Computed values

We ran PBEsol on HgCdC4N4S4 in I-4 and found that its mean atomic volume is 21.4 Å^3/atom.